Calculated properties

monoclinic Fe3Ni3B2 [P21, no. 4], (100) facet; DFT (r2SCAN); surface energy 2.50 J/m2
orthorhombic Zn3SeS2 [Imm2, no. 44]; DFT (r2SCAN); net moment 0.00 μB/atom